DFT results

Compound & Space group & System & Theory & Electron affinity χ [eV] & experiment \\
\hline
hexagonal SnSiGe2(10-10) & P6_3mc & slab thickness 7.1 Å, H-passivated & DFT (PBE) & 3.8 & - \\
monoclinic GeSiN2O(100) & P2_1 & 4.8 Å slab & DFT-LDA & 4.5 & - \\
baddeleyite-type HfO2(010) & - & 5.2 Å slab & PBE0@PBE & 1.3 & HfO2 (phase not stated): electron affinity 2.7 eV \\
rhombohedral CdSnPAs(11-20) & R3m & 4.2 Å slab & optB88-vdW & 4.3 & - \\
tetragonal KNa2SbS4(001) & I-42m & 11.7 Å slab & DFT (PBEsol) & 3.9 & - \\
orthorhombic CsBaI3(010) & Pnma & 5.2 Å slab & PBE0@PBE & 1.7 & - \\
γ-AlH3(010) & - & 11.0 Å slab & DFT (PBE) & 3.4 & - \\
CdO & P42/mnm & (001) surface, 5.4 Å film & PBEsol+D3 & 4.8 & - \\
trigonal In2AsSb(11-20) & P3m1 & 8.9 Å slab & PBE+D3(BJ) & 3.9 & - \\
PbBr2 & - & 2D sheet & DFT (PBE) & 4.3 & - \\
monoclinic Al3InP2Sb2(010) & Cm & 10.6 Å slab & HSEsol & 4.2 & - \\
rhombohedral Al2PSb(11-20) & R3m & 8.3 Å slab & DFT (PBE) & 4.2 & - \\